Simulation summary

Mn11Ge8 (Pnma), (100) surface, slab: large | learned potential, on a structure that it relaxed and DFT didn't | oxygen adsorption energy predicted by a machine-learning interatomic potential on a structure optimised by the potential rather than by DFT: -0.72 eV
Ba12Mg2ZrAs8Te4 (P2), (100) surface | learned potential, on a structure that it relaxed and DFT didn't | oxygen adsorption energy predicted by a machine-learning interatomic potential on a structure optimised by the potential rather than by DFT: -0.01 eV | sulfur adsorption energy predicted by a machine-learning interatomic potential on a structure optimised by the potential rather than by DFT: -1.40 eV | MLIP-predicted adsorption energy difference (O minus S) at the MLIP-optimized geometry without DFT reoptimization: 1.39 eV
CaPt3P (201) (P4/nmm, no. 129) | learned potential, on a structure that it relaxed and DFT didn't | oxygen adsorption energy predicted by a machine-learning interatomic potential on a structure optimised by the potential rather than by DFT: 0.39 eV
Mn3Rh4PdAgIn3 (P21), (001) surface, slab: large | learned potential, on a structure that it relaxed and DFT didn't | oxygen adsorption energy predicted by a machine-learning interatomic potential on a structure optimised by the potential rather than by DFT: 0.60 eV | CO adsorption energy from a machine learning potential (structure relaxed with that potential, not DFT): -0.81 eV | machine-learning force field (MLFF) ΔE_ads(O) − ΔE_ads(CO) after MLFF relaxation with no DFT refinement: 1.41 eV
RhPtAs (11-21) (P-62m, no. 189), slab: large | learned potential, on a structure that it relaxed and DFT didn't | oxygen adsorption energy predicted by a machine-learning interatomic potential on a structure optimised by the potential rather than by DFT: 1.38 eV | OH adsorption energy from a machine learning potential (structure relaxed with that potential, not DFT): 0.38 eV | machine-learning force field (MLFF) ΔE_ads(O) − ΔE_ads(OH) after MLFF relaxation with no DFT refinement: 1.00 eV
MgCr2Pt8Cu (P4/mmm), (113) surface | learned potential, on a structure that it relaxed and DFT didn't | oxygen adsorption energy predicted by a machine-learning interatomic potential on a structure optimised by the potential rather than by DFT: 0.53 eV | CO adsorption energy from a machine learning potential (structure relaxed with that potential, not DFT): -1.63 eV | machine-learning force field (MLFF) ΔE_ads(O) − ΔE_ads(CO) after MLFF relaxation with no DFT refinement: 2.16 eV
Ru3Ga2Sb5 (I-43m), (100) surface | learned potential, on a structure that it relaxed and DFT didn't | oxygen adsorption energy predicted by a machine-learning interatomic potential on a structure optimised by the potential rather than by DFT: -0.02 eV | sulfur adsorption energy predicted by a machine-learning interatomic potential on a structure optimised by the potential rather than by DFT: -1.66 eV | MLIP-predicted adsorption energy difference (O minus S) at the MLIP-optimized geometry without DFT reoptimization: 1.64 eV
Fe5Pt4 (001) (C2/m, no. 12), slab: large | learned potential, on a structure that it relaxed and DFT didn't | oxygen adsorption energy predicted by a machine-learning interatomic potential on a structure optimised by the potential rather than by DFT: 1.18 eV